Formula & Space group & Case & Theory & Remark & Result \\
\hline
NiAs$_{2}$O$_{4}$ & P4$_{2}$/mbc & ion: O, by: vacancy, directions: 3 & r2SCAN+U (on a learned potential's structures, which DFT didn't relax again where its forces were small, with any size correction from that potential's own relaxations) & here with no correction for the supercell's size & oxygen vacancy migration energy for three-dimensional diffusion 1.47 eV \\
Sc3Cu & Pnma & - & r2SCAN+rVV10 & - & Wulff shape elongation 1.01; flatness of the Wulff construction 1.02; area fraction of the dominant facet family in the Wulff shape 15 %; area-weighted mean surface energy from the Wulff construction 1.669 J m⁻²; energy of formation for a particle 5 nanometres in size 0.136 eV atom⁻¹; Wulff shape sphericity Ψ 0.97 \\
V2Os3Al & P-3m1 & - & DFT (r2SCAN) & the magnetic order is undecided & maximum local magnetic moment 0.20 μ_B; magnetisation μ$_{0M}$ 0.05 T; absolute DOS spin polarization at E$_{F}$ 40 %; ferromagnetic stabilization energy relative to the lowest competing magnetic order 1 meV per magnetic atom \\
SrBi$_{4}$O$_{8}$ & P-1 & - & DFT (r2SCAN) & - & atomic volume 18.5 Å^3/atom \\
anhydrite (CaSO$_{4}$) & Cmcm & (100) slab & RPBE & relaxed again to a volume 12% larger than its try's & E$_{ads}$(H) from RPBE 1.62 eV \\
La2SnSb & Cmcm & - & r2SCAN+rVV10 & - & theoretical band gap 0.00 eV \\
ThSc$_{3}$Sb$_{4}$ & Cmmm & - & r2SCAN+rVV10 & - & formation energy -1.10 eV atom⁻¹ \\
(10-12)-oriented MnPtAl surface & P6$_{3}$/mmc & slab: large & RPBE & - & E$_{ads}$(N) from RPBE -0.56 eV; E$_{ads}$(O) from RPBE -1.10 eV; RPBE adsorption energy difference E$_{ads}$(N) − E$_{ads}$(O) 0.54 eV \\
ilmenite-type MnSnO$_{3}$ & - & - & DFT (r2SCAN) & - & ρ 6.12 g/cc; formation energy ΔE$_{cp}$ relative to the most competing phases 33 meV/atom; cohesive energy 4.88 eV atom⁻¹ \\
Hg4SiSe6 & Cc & (11-1) surface & r2SCAN+rVV10 & - & specific surface energy 0.34 J m⁻² \\
Mg3WO6 & P21/c & - & DFT (r2SCAN) & - & depth of the electron polaron state below the conduction band minimum 1.67 eV; electron self-trapping energy 0.64 eV; E$_{ST}$ (electron localised on a metal or metalloid) 0.64 eV \\
RaGe$_{2}$O$_{5}$ & Cmce & - & hybrid DFT (HSE06) & - & HSE06 conduction-band complexity factor 1; m$_{e}$* (HSE06, lightest direction) 0.27 m_e; HSE06 electron effective mass along the heaviest direction 0.46 m_e; HSE06 minimum direct CB1–CB2 splitting near the CBM 0.54 eV; assured n-type complexity factor calculated with the HSE06 hybrid functional 1; assured electron density-of-states effective mass (HSE06) 0.32 m_e \\